single interstitial Si atom in a-TaN, relaxed from the largest voids, site-averaged by r²SCAN (remark: this method missed its lab check; a learned potential made the glass; the glass settled further at some sites; a lower path may be missing; an estimate, as the glass settled further at some sites; single hops understate the barrier to diffusion) -> insertion energy at the transition state of the easiest hop, with respect to bulk Si 2.34 eV
Si/Sn-codoped ZrO2 in the antipolar Pbca phase, 6.25 cation% Si and 6.25 cation% Sn, zero pressure, one Zr28Si2Sn2O64 SQS by r²SCAN+rVV10 -> average Bader charge of Si 3.27 e, average Bader charge of Zr 2.69 e, average Bader charge of Sn 2.59 e, average Bader charge of O -1.36 e
Ru(CO)2 adsorbed on the Ru(0001) surface precovered with 3.9 × 10^14 N atoms/cm², A = 1.02 nm² by rev-vdW-DF2 (remark: this method missed its lab check on clean surfaces; a ligand is bound by another atom than usual; the search may have missed a lower arrangement of the layer) -> adsorption energy difference from the bare surface (positive if weaker) 0.52 eV
WCl5/Ge(100)-(2×1) with OH and H on opposite ends of each dimer and every OH on the same side of the row, molecular adsorption, coverage 0.78 nm⁻² by RPBE-D3//r²SCAN+rVV10 (remark: not checked against measurements; a bond of the surface opens) -> adsorption energy, negative when adsorption is favourable -1.93 eV
clean NiSi(010) (Pnma setting, b the shortest axis), N atom (bonded to 2 C and Ta; N-C 1.45 to 1.46 Å, N-Ta 2.05 Å) of intact adsorbed Ta(NMe2)5, 0.44 nm⁻² coverage by r²SCAN+rVV10 (remark: the thin slab distorts; the surface is metastable, as it has a lower form; at best metastable, as a reacted form is lower) -> height h above the top non-H atom of the adsorbate-free slab 5.0 angstrom
alpha-GaN, scandium at the gallium position next to a nitrogen self-interstitial, charge +1, spin 1, about Cs symmetry, nucleus: N with 4 Ga at 1.90 to 1.96 Å, 2.82 Å from the atom with the most spin, mean of 2 alike by PBEsol on HSE06 geometries (remark: the sign means little, as η is near 1) -> ¹⁴N NQCC -0.52 MHz
amorphous In-Ga oxide (In:Ga = 2:1), O atom (of a hydroxyl; neighbours Ga at 1.91 Å (which has 5 O), Ga at 2.08 Å (5 O), In at 2.52 Å (6 O); H at 0.978 Å; 0.98 Å from the defect) at interstitial H (charge +1; as a hydroxyl; nearest metals Ga at 2.4 Å, In at 2.4 Å, Ga at 2.6 Å, Ga at 2.6 Å and In at 2.8 Å), 1 eV broadening, energy scale calibrated to ZnO's measured peak by LAK with a full core hole on r²SCAN geometries (remark: such values missed their lab check; a learned potential made the glass; includes a lasting rearrangement of the glass) -> O K-edge absorption threshold (taken at a cross-section of 0.25 Mb) 534.09 eV, intensity-weighted mean energy of the O K-edge absorption (528–548 eV) 539.48 eV, 1st peak energy in O K-XANES (of 2 peaks) 536.5 eV, absorption peak position E_peak at the O K edge (peak 2 of 2) 539.5 eV
Ge substituting for Al at the Σ5 (310)[001] symmetric tilt grain boundary in θ-CuAl2, one solute atom per 0.91 nm² by RPBE (remark: not checked against measurements) -> segregation energy at the most stable site, relative to a substitutional site in bulk CuAl2 (negative = favorable segregation) -0.13 eV
oxygen interstitial (O_i) in the vicinity of the bixbyite In2O3(001)–amorphous Al2O3 interface, 0.0 Å into the amorphous Al2O3 from interface 2, bonded to 2 Al + 1 O at charge +2, bonded to 4 In at charge -2 by r²SCAN (remark: one site in one model; the defect moves or rebonds away from this site; its depth differs with its charge; the same calculation in HSE06 missed its lab check) -> effective Hubbard correlation energy U of the defect at charge -1 -0.65 eV
NiCl2(10-14) carrying one additional NiCl2 formula unit, reaction Ni* + 2 Cl* + CH3OH(g) → NiCl(OCH3)(g) + HCl(g) at the added Ni atom (originally bonded to 4 Cl), cell area 1.44 nm² by HSE06-D3(BJ)//r²SCAN+rVV10 (remark: r2SCAN+rVV10 missed its lab check on which materials etch) -> energy change of the overall reaction per etched atom 2.18 eV
monoclinic ZrO2 (space group P21/c), antimony at an interstitial site, at the global minimum of its migration energy profile by r²SCAN (remark: a rival form or path lies close; not checked against measurements) -> lowest principal elastic dipole moment at charge -1 and EF = Ev (positive sign: defect expands the lattice) 23.1 eV, intermediate principal value of the elastic dipole tensor (positive = expansive) for charge state -1, Fermi level at the VBM 28.1 eV, P1 in the -1 charge state for EF = Ev (elastic dipole principal values ordered P1 ≥ P2 ≥ P3, positive for dilatation of the crystal) 30.4 eV
InGaZnO4 (space group P2/m), zinc antisite on the gallium site next to the gallium vacancy, ordered cations, spin moment of 3 μB in the +1 charge state and 2 μB in the 0 charge state, with the +1 state in a metastable geometry by DD-r²SCAN (remark: the same atoms are lower as another defect; from an extrapolated curve; such barriers missed their lab check, and real ones can be far lower) -> Eb,n (classical, CC diagram, q = +1 before capture) 0.56 eV, Marcus electron-capture barrier, q = +1 0.77 eV, classical barrier for hole capture at charge state 0 (configuration-coordinate diagram) 0.00 eV, Marcus hole-capture barrier, q = 0 0.00 eV
reaction Zn(C2H5)2* → Zn(C2H5)* + C2H5* on Ir(111) precovered with 1.9 hfac per nm², 1.61 nm² cell, hfac: hexafluoroacetylacetonate by RPBE//rev-vdW-DF2 (remark: the clean surface's cell may differ in width; further bonds break past the saddle) -> ΔETS relative to the clean surface (gas-phase reference for both) 0.94 eV
NbSi2 (space group P6222), cobalt diffusion via vacancies, occupying the Nb lattice site, associated with a missing Nb atom by r²SCAN -> q_Bader(Co) at the transition state -0.19 e, local magnetic moment on Co in the transition state 0 Bohr magnetons, transition-state relaxation volume -4.5 Å3, minimum Co-Si distance at the transition state 2.43 angstrom, minimum Co-Nb distance at the transition state 3.01 angstrom
vitreous LaAlO3, reaction La-O + HBr → La-Br + H-O of one molecule with one La-O bond, at one 2.79 Å bond picked for a low transition state, with the attacked La bonded to 6 O, and the leaving O to 4 La at angles of 87°, 127° and 130° to the bond, before the molecule comes by r²SCAN+rVV10 (remark: a learned potential made the glass) -> Bader charge on La at the site of attack 2.12 e, leaving O Bader charge -1.36 e
monolayer PbSnSeTe adopting the SnS structure, with Sn and Te located above Pb and Se, uniform switching path, fixed lattice constants by HSE06 on r²SCAN+rVV10 geometries (remark: not checked against measurements; not at this method's own saddle) -> ferroelectric switching barrier 2.01 meV per 4-atom cell
SiC (space group P63mc), substitutional Sc on the Si site at the Si-core 90° Shockley partial in the basal plane, 4H polytype, Burgers vector 1/3⟨1-100⟩, line along ⟨11-20⟩, glide plane (0001), core structure: glide set, with the single-period reconstruction, one defect per 12.3 Å of line by r²SCAN -> shortest bond length of Sc at the dislocation core in the 0 charge state 2.09 angstrom, Löwdin Q(Sc), core site, charge state 0 0.95 e, m_Hirshfeld(Sc) at the dislocation core, q = 0 0.07 Bohr magnetons, distance from the dislocation core center to the most stable site, q = 0 0.9 angstrom, excess Voronoi volume, in the undecorated dislocation core, of the lowest-energy site for defect charge 0 10.5 %
θ-Al2O3, hafnium at the aluminum position next to hydrogen at an interstitial site, charge -1, Cs symmetry, local vibrational mode: the highest of 3 by HSE06 at r²SCAN's lattice -> vibrational wavenumber in the harmonic approximation using a cell with 100 sites and a single k point 1720 cm⁻¹
gaseous Zn(NHtBu)2, name: bis(tert-butylamido)zinc by binary-encounter-Bethe (BEB) theory on G0W0 levels//ωB97X-D3(BJ) (remark: this method missed its lab check) -> peak total electron-impact ionisation cross-section 31.3 Å²
amorphous In-Ga oxide (In:Ga = 1:5), Ga atom (bonded to 4 O; 3.00 Å from the defect) at interstitial H (charge -1; as a hydroxyl; nearest metals Ga at 2.6 Å, Ga at 2.6 Å, Ga at 2.7 Å, Ga at 2.8 Å and Ga at 3.0 Å) by r²SCAN (remark: not checked against measurements; a learned potential made the glass; metals trap two of the electrons, and in HSE06 such forms are almost never as stable as charge +1; includes a lasting rearrangement of the glass; without the cell's charged background, about 0.2 eV higher per unit of positive charge; with the core hole its sign may differ) -> Ga 1s binding energy shift in the initial-state approximation, relative to the Ga mean in the pristine film 0.15 eV, initial-state Ga 1s core-level binding energy shift relative to the same atom in the defect-free structure -0.15 eV
the aqueous conversion of [La(C2H7O7P2)(H2O)7]²⁺ (capped square antiprismatic, singlet, ligand bound by 2 phosphoryl O, protonated at alcohol O and phosphoryl O ×3) to [La(C2H7O7P2)(H2O)6]²⁺ (dodecahedral, singlet, ligand bound by 2 phosphoryl O, protonated at alcohol O and phosphoryl O ×3), balanced by liquid water; ligand, in any protonation state: 1-hydroxyethane-1,1-diphosphonate by ωB97M-V/SMD//B3LYP-D4 with no outer waters (remark: not checked against measurements) -> standard Gibbs free energy change at 25 °C 7.1 kJ mol⁻¹
B-Nb2O5, nitrogen at an interstitial site by r²SCAN with HSE06 band edges (remark: a lower state may be missing; the guest may have taken a host atom's site; an unsure finite-size correction; the host's gap is unsure) -> (5+/3+) CTL above the VBM 1.96 eV, (5+/3+) CTL below the CBM 2.10 eV
amorphous oxide of In and Ga in the atomic ratio 1:2, H atom (neighbours Ga at 1.67 Å (which has 3 O), Ga at 1.69 Å (3 O); nearest O at 2.50 and 2.61 Å) at an O vacancy holding one H (charge +1; as H on metal; the missing O was bonded to 2 Ga; nearest metals Ga at 1.8 Å, Ga at 2.0 Å, Ga at 2.7 Å, In at 3.3 Å and In at 3.6 Å) by LAK on r²SCAN geometries (remark: such values missed their lab check, which had only other elements; a learned potential made the glass) -> ²H C_Q 0.091 MHz, quadrupolar asymmetry 0.23
unsaturated bond on a Si atom bonded to three other Si atoms, close to the interface of HfO2 on Si(001), 0.7 Å into the Si from interface 2, the lower (001) face of Si against HfO2, total charge 0, reaction: Si• + H2S → Si-SH + H by RPBE (remark: one path at one site in one model; a route with other bond changes is lower; the released atom ends up bonded, not free; not checked against measurements) -> transition-state energy relative to the isolated neutral dangling bond and gas-phase H2S 1.36 eV